DFT results

Formula & Case & Method & Shortest bond from adsorbate C to surface Ru [Å] \\
\hline
HCHO on unpassivated, bare Ru(0001) & coverage 0.99 per nm², intact & RPBE & 2.15 \\